OFR2 run on ordered Sr3Al0.5Ga0.5O (space group Fm-3m) (remark: doubtful: the cell and its end members may not have kept one structure) finished: ΔE_mix vs. Pm-3m Sr3GaO and Pm-3m Sr3AlO = 0.797 meV atom⁻¹